Simulation summary

| formula | symmetry | case | theory | remark | electron affinity [eV] | observed |
|---|---|---|---|---|---|---|
| (11-2) Sr2CaB2O6 surface | C2/m | top layer O, then SrO, from the bulk band edges | DFT-HSE06 | - | 0.0 | - |
| (110) hafnium oxysulfide surface | P213 | top layer S, then HfOS, from the bulk band edges | DFT-HSE06 | - | 3.2 | - |
| (110) K3SbSe3 surface | P213 | top layer K, then Se and 2 Se, from the bulk band edges | DFT-HSE06 | - | 0.8 | - |
| (001) samarium(III) bromide surface | Cmcm | top layer Br, then SmBr, from the bulk band edges | r2SCAN+rVV10 | 4f levels left out | 4.3 | - |
| (10-11) apatite-type V3Ba5O12F surface | - | top layer a half layer of O, then Ba, a half layer of O and O, from the bulk band edges | DFT-HSE06 | - | 1.0 | - |
| (010) Ga4CaBaO8 surface | Imm2 | top layer BaCaO2, then Ga2O3, from the bulk band edges | DFT-HSE06 | - | 1.1 | - |
| (11-1) beryllium diphosphide surface | C2/c | top layer Be3P3, then BeP5, from the bulk band edges | DFT-HSE06 | - | 3.9 | - |
| (10-11) hexagonal delafossite copper scandium oxide surface | - | top layer a half layer of Sc, then O, from the bulk band edges | DFT-r2SCAN | - | 0.8 | - |
| (010) Ga4GeS7 surface | Pc | top layer GaS, then Ge, from the bulk band edges | DFT-r2SCAN | - | 3.5 | - |
| (001) tetragonal tungsten(VI) oxide surface | P4/ncc | top layer a half layer of O, then W, 4 O, W and 2 O, from the bulk band edges | DFT-r2SCAN | - | 6.8 | WO3 (P21/c): electron affinity = 6.4 eV |
| Ag2CdZn3Ga2S8 | P1 | (011) surface, ending in Ag over S, from the bulk band edges | DFT-HSE06 | - | 4.0 | - |
| Ba3GeO5 | I4/mcm | (112) surface, ending in half a plane of Ba over O, from the bulk band edges | DFT-r2SCAN | - | -1.1 | - |
| witherite (barium carbonate) | Pnma | (100) face, top layer CO3, then 2 Ba, from the bulk band edges | DFT-HSE06 | - | 0.6 | - |
| (101) Fe8Ba6S15 surface | I4/m | top layer Fe, then 3 S, from the bulk band edges | DFT-r2SCAN | - | 4.6 | - |
| (001) C12H10N2O4SZn surface | C2/c | top layer H, then C, from the bulk band edges | r2SCAN+rVV10 | - | 3.5 | - |
| (011) Sc2TeS2 surface | Immm | top layer S, then Sc, from the bulk band edges | r2SCAN+rVV10 | - | 4.6 | - |